First-principles data

Calculations on Ag$_8$Pb (#139) with r2SCAN+rVV10 yield a calculated energy band gap of 0.0 eV.